YAlN2 in P-6m2, no. 187; PET-OMat-S (machine-learned potential); V/N 14.2 Å3/atom